First-principles data

We ran PBEsol+DMFT on the neutral point defect Vac_Ti in TiPd₃Zn₂ (#123) (periodic cell with 24 atoms) and found that its largest long-lived d-shell local moment in the paramagnetic state is 0.454 μB and its max. d-shell μ_inst is 1.680 μB.
We ran PBEsol+DMFT on Sb substituting for Ge in Zr4NiGe (I422) (1 in 4) and found that its largest long-lived d-shell local moment in the paramagnetic state is 0.077 μB and its max. d-shell μ_inst is 1.049 μB.
When the point defect Ga_Al (next to 3 Ag, 6 Al and 3 Co) in Co₂AgAl₂ (#160) (1 in every 14 substituted) is calculated with PBEsol+DMFT, the largest long-lived d-shell local moment in the paramagnetic state is 0.691 μB and the max. d-shell μ_inst is 1.554 μB.
We ran PBEsol+DMFT on Ti₂MoCo (#123) and found that its largest long-lived d-shell local moment in the paramagnetic state is 0.195 μB and its max. d-shell μ_inst is 1.735 μB.
When the (100) surface of AlTiTaO6 (P42nm) (9.2 Å film) is calculated with PBEsol+DMFT, the largest long-lived d-shell local moment in the paramagnetic state is 0.000 μB and the max. d-shell μ_inst is 1.189 μB.
When Co₁₀NiPtAl₄ (#44) is calculated with PBEsol+DMFT, the largest long-lived d-shell local moment in the paramagnetic state is 0.592 μB, the max. d-shell μ_inst is 1.524 μB and the quasiparticle mass enhancement factor m*/m_b is 1.896.
When FeAg₃F₇ (#65) is calculated with PBEsol+DMFT (remark: not the ground state), the largest long-lived d-shell local moment in the paramagnetic state is 4.817 μB and the max. d-shell μ_inst is 4.835 μB.
When the neutral point defect Hᵢ in InMnGaF₆ (#149) (periodic cell with 27 atoms) is calculated with PBEsol+DMFT, the largest long-lived d-shell local moment in the paramagnetic state is 4.917 μB and the max. d-shell μ_inst is 4.926 μB.
We ran PBEsol+DMFT on a neutral O vacancy in SrB2MnO6 (R-3) (40-atom cell) and found that its largest long-lived d-shell local moment in the paramagnetic state is 3.905 μB and its max. d-shell μ_inst is 3.989 μB.
We ran PBEsol+DMFT on FeGaGe (#70) and found that its largest long-lived d-shell local moment in the paramagnetic state is 0.829 μB and its max. d-shell μ_inst is 1.839 μB.
When MnAl (#123) is calculated with PBEsol+DMFT, the largest long-lived d-shell local moment in the paramagnetic state is 2.258 μB and the max. d-shell μ_inst is 2.756 μB.
When MnRhCoGa (#216) is calculated with PBEsol+DMFT, the largest long-lived d-shell local moment in the paramagnetic state is 3.573 μB and the max. d-shell μ_inst is 3.736 μB.